Q: What does MS2 give for KInCl4 in I-4, #82 (remark: doubtful: it includes the strain energy of another functional's geometry)?
A: The formation energy is -1.51 eV per atom.

Task: estimate the r2SCAN result for Pb4Te4SeS in P2/m, #10 (remark: doubtful: it includes the strain energy of another functional's geometry).
Answer: formation energy -0.28 eV per atom

Q: What does AM05 give for Be3ZnSe4 in P-43m, #215?
A: The formation energy is -0.72 eV per atom.

Q: What does MACE-MPA-0 (machine-learned potential) give for Mn3AuN in P-4m2, #115 (remark: doubtful)?
A: The formation energy is -0.24 eV per atom.

Q: What does r2SCAN give for Ir2B in P63/mmc?
A: The formation energy is -0.15 eV per atom.

Task: estimate the HSE06 result for W5MoN6 in P3m1, #156.
Answer: formation energy 0.04 eV per atom

Q: What does r²SCAN+rVV10 give for Cu2SnO2 in C2/c, #15?
A: The formation energy is -0.86 eV per atom.

Q: What does SCAN+rVV10 give for ScCu5 in F-43m, #216?
A: The formation energy is -0.19 eV per atom.

Task: estimate the r2SCAN result for Zn3CdBi2P2N8 in P1, #1.
Answer: formation energy -0.14 eV per atom

Q: What does SevenNet-0 (machine-learned potential) give for K3Na3H4F2 in Cm, #8?
A: The formation energy is -0.98 eV per atom.

Task: estimate the r²SCAN+SOC result for YHfZn2 in P4/mmm.
Answer: formation energy -0.28 eV per atom

Task: estimate the optB88-vdW result for Zr2ZnGa in P4/mmm, #123 (remark: doubtful: it includes the strain energy of another functional's geometry).
Answer: formation energy -0.39 eV per atom